KBa2BiO5 (space group Immm) (-2% biaxial strain in the (010) plane) was studied in r²SCAN, where its longest K bond length in the first coordination shell equals 3.295 Å and its strain perpendicular to the (010) plane equals 1.716 %.
Within r²SCAN, KGaSe₂ (space group C2/c) (under biaxial strain of +1.6% in the (001) plane) is found to have a longest K bond length in the first coordination shell of 3.592 Å and a strain perpendicular to the (001) plane of -0.527 %.